[HSE06] ZrHf2TaN4 (space group P2/m), on the lattice of ZrTi2TaN4: computed bandgap energy = 0.00 eV
[HSE06] Mn3PdPt2Ni6 (space group C2/m) (remark: doubtful: the cell isn't fully relaxed): computed bandgap energy = 0.00 eV
[HISS] CaKO4RbSn (space group P2/m), +3% biaxial strain in the (001) plane: computed bandgap energy = 4.39 eV
[r²SCAN] Mo2Co (space group I4/mcm), on the lattice of Ta2Co: computed bandgap energy = 0.00 eV